Ga2STe2 in #44 (at p = 4 GPa) was studied in r²SCAN, where its longest Te–neighbour distance in the first coordination sphere equals 2.625 Å and its volume strain ε_V equals -10.85 %.
Within r²SCAN, SnGe5S2Te4 in #8 (+2% axial strain in the [100] direction) is found to have a longest Te–neighbour distance in the first coordination sphere of 3.526 Å and an average strain perpendicular to the loading direction of -0.146 %.
Within r²SCAN, Ca2Y2AgAuTe6 in Amm2 (+2% biaxial strain in the (001) plane) is found to have a longest Te–neighbour distance in the first coordination sphere of 3.335 Å and a perpendicular strain ε_⊥ along the (001) normal of -1.622 %.
MgZn4S3Te2 in #44 (-2% axial strain in the [100] direction) was studied in r²SCAN, where its longest Te–neighbour distance in the first coordination sphere equals 2.723 Å and its average strain perpendicular to the loading direction equals 0.568 %.
Ca5TeSe4 in #71 was studied in r²SCAN, where its longest Te–neighbour distance in the first coordination sphere equals 3.127 Å.
TeO2 in C2 (+1.5% biaxial strain in the (100) plane) was studied in r²SCAN, where its longest Te–neighbour distance in the first coordination sphere equals 1.978 Å and its perpendicular strain ε_⊥ along the (100) normal equals -1.585 %.
Ba4SeTe3 in #65 (-0.8% biaxial strain parallel to (001)) was studied in r²SCAN, where its longest Te–neighbour distance in the first coordination sphere equals 3.543 Å and its perpendicular strain ε_⊥ along the (001) normal equals 0.591 %.
CdZn3Se3Te in #8 (+3% axial strain in the [001] direction) was studied in HSE, where its longest Te–neighbour distance in the first coordination sphere equals 2.753 Å and its average strain perpendicular to the loading direction equals -0.866 %.